Simulation summary

We ran r²SCAN on CsB3H8 in Cmcm and found that its m$_{e}$*[010] is 0.65 m0, its electron mass parallel to the c-axis is 1.8 m0 and its electron effective mass m$_{e}$* along the a direction is 2.2 m0.